{"formula": "rhombohedral Bi1 F6 Rh1", "sg": "R3̄, #148", "case": "Ru replacing Rh (RuRh), 1 in 4", "xc": "DFT-PBEsol", "total magnetic moment per cell [μB]": 1, "largest local magnetic moment (spin contribution) [μB]": 0.695}
{"formula": "orthorhombic Na2 Pd1 Se2", "sg": "Cmc2₁, #36", "case": "Cl replacing Se (ClSe) (site 2 of 2), 12.5% Cl", "xc": "optB88-vdW", "remark": "doubtful", "total magnetic moment per cell [μB]": 0.333, "largest local magnetic moment (spin contribution) [μB]": 0.082}
{"formula": "rhombohedral Al5 Ga1 P6", "sg": "R3, #146", "case": "neutral Ga vacancy (VGa), 48-atom cell", "xc": "mBJ", "total magnetic moment per cell [μB]": 3, "largest local magnetic moment (spin contribution) [μB]": 0.323}
{"formula": "monoclinic Ag1 Er1 O8 W2", "sg": "C2/m, #12", "case": "neutral O vacancy (VO) (site 1 of 5), 24-atom cell", "xc": "DFT-PBEsol", "total magnetic moment per cell [μB]": 6, "largest local magnetic moment (spin contribution) [μB]": 2.792}
{"formula": "monoclinic Au1 Cs1 I4 O12", "sg": "C2, #5", "case": "N replacing O (NO) (site 3 of 6), 8.33% N", "xc": "r²SCAN+D3(BJ)", "remark": "doubtful: it relaxed to a cell whose proportions differ from the given one's by over 8%", "total magnetic moment per cell [μB]": 1, "largest local magnetic moment (spin contribution) [μB]": 0.717}
{"formula": "trigonal Hg4 Se3 Te3 Zn2", "sg": "P3m1, #156", "case": "Cu replacing Zn (CuZn) (next to 4 Se), 1 in 6", "xc": "OFR2", "remark": "doubtful: the moment doesn't fit the electron count, so bands are partly filled on this k-mesh", "total magnetic moment per cell [μB]": 0.778, "largest local magnetic moment (spin contribution) [μB]": 0.183}
{"formula": "β-gallium selenide", "sg": "P6₃/mmc, #194", "case": "Be replacing Ga (BeGa), 1 in 16", "xc": "HSE06+D3(BJ)", "remark": "doubtful", "total magnetic moment per cell [μB]": 0.500, "largest local magnetic moment (spin contribution) [μB]": 0.080}
{"formula": "Ag3PSe4", "sg": "Pmn21", "case": "Ni substituting for Ag (site 2 of 2), 1 in 12", "xc": "DFT-r2SCAN", "total magnetic moment per cell [μB]": 1, "largest local magnetic moment (spin contribution) [μB]": 0.834}
{"formula": "trigonal Hf2 S3 Se3 Sn1", "sg": "P3m1, #156", "case": "Al replacing Sn (AlSn), 1 in 4", "xc": "DFT-PBEsol", "remark": "doubtful", "total magnetic moment per cell [μB]": 0.000, "largest local magnetic moment (spin contribution) [μB]": 0.000}
{"formula": "orthorhombic Al2 O5 Si1", "sg": "Pnnm, #58", "case": "Fe replacing Al (FeAl) (5-fold site), 1 in 16", "xc": "DFT-r2SCAN", "total magnetic moment per cell [μB]": 5, "largest local magnetic moment (spin contribution) [μB]": 3.964}
{"formula": "monoclinic F4 Mg1 Mn1", "sg": "P2₁/c, #14", "case": "Br replacing F (BrF) (next to 1 Mg and 2 Mn), 1 in 24", "xc": "DFT-PBEsol", "total magnetic moment per cell [μB]": 0.000, "largest local magnetic moment (spin contribution) [μB]": 4.346}
{"formula": "Ruddlesden-Popper Ba₂ZrO₄", "sg": "I4/mmm, #139", "case": "Ag replacing Zr (AgZr), 1 in 5", "xc": "AM05", "total magnetic moment per cell [μB]": 1, "largest local magnetic moment (spin contribution) [μB]": 0.318}
{"formula": "rhombohedral As1 Cl6 K2 Tl1", "sg": "R3, #146", "case": "Sr replacing K (SrK) (site 1 of 2), 1 in 6", "xc": "WC", "total magnetic moment per cell [μB]": 1, "largest local magnetic moment (spin contribution) [μB]": 0.355}
{"formula": "Hf1 S1 Se9 Sn4", "case": "Cl replacing Se (ClSe) (site 2 of 9) in a sheet, 1 in 18", "xc": "r²SCAN+rVV10", "remark": "doubtful", "total magnetic moment per cell [μB]": 0.024, "largest local magnetic moment (spin contribution) [μB]": 0.002}
{"formula": "Ag2CoAlF7", "sg": "Imma", "case": "neutral Ag vacancy (4-fold site), 44-atom cell", "xc": "r²SCAN+rVV10", "total magnetic moment per cell [μB]": 13, "largest local magnetic moment (spin contribution) [μB]": 2.874}
{"formula": "rhombohedral B2 Co1 O6 Sn1", "sg": "R3̄, #148", "case": "Bi replacing Sn (BiSn), 1 in 4", "xc": "DFT-r2SCAN", "total magnetic moment per cell [μB]": 13, "largest local magnetic moment (spin contribution) [μB]": 2.776}
{"formula": "tetragonal Na2 O4 P1 Tl1", "sg": "I4̄2m, #121", "case": "N replacing O (NO), 1 in 16", "xc": "r²SCAN+D4", "total magnetic moment per cell [μB]": 1, "largest local magnetic moment (spin contribution) [μB]": 0.470}
{"formula": "triclinic Cu1 O8 Sr1 W2", "sg": "P1̄, #2", "case": "Ba replacing Sr (BaSr), 1 in 4", "xc": "DFT-PBEsol", "total magnetic moment per cell [μB]": 4, "largest local magnetic moment (spin contribution) [μB]": 0.597}
{"formula": "Ba5Nb4O15", "sg": "P-3m1", "case": "Co substituting for Nb (3-fold site), 1 in 4", "xc": "DFT (LDA)", "total magnetic moment per cell [μB]": 2, "largest local magnetic moment (spin contribution) [μB]": 1.135}
{"formula": "trigonal Au2 Ba5 Sr2", "sg": "P3̄m1, #164", "case": "neutral O at an interstitial site (Oᵢ), 36-atom cell", "xc": "DFT-PBEsol", "remark": "doubtful: the moment doesn't fit the electron count, so bands are partly filled on this k-mesh", "total magnetic moment per cell [μB]": 1.788, "largest local magnetic moment (spin contribution) [μB]": 0.111}
{"formula": "orthorhombic manganese(II) fluoride (MnF₂)", "sg": "Pbcn, #60", "case": "neutral Mn vacancy (VMn), 24-atom cell", "xc": "DFT-PBEsol", "total magnetic moment per cell [μB]": 3, "largest local magnetic moment (spin contribution) [μB]": 4.252}
{"formula": "trigonal Cd5 Se5 Te1 Zn1", "sg": "P3, #143", "case": "As replacing Se (AsSe) (site 2 of 3), 1 in 15", "xc": "vdW-DF-cx", "remark": "doubtful: the moment doesn't fit the electron count, so bands are partly filled on this k-mesh", "total magnetic moment per cell [μB]": 0.500, "largest local magnetic moment (spin contribution) [μB]": 0.175}
{"formula": "monoclinic H2 K1 O2 P1", "sg": "C2/c, #15", "case": "neutral H vacancy (VH), 24-atom cell", "xc": "DFT-r2SCAN", "total magnetic moment per cell [μB]": 1}
{"formula": "monoclinic O6 P2 Pb1", "sg": "P2₁/c, #14", "case": "neutral P vacancy (VP) (site 1 of 4), 72-atom cell", "xc": "r²SCAN+rVV10", "total magnetic moment per cell [μB]": 1, "largest local magnetic moment (spin contribution) [μB]": 0.385}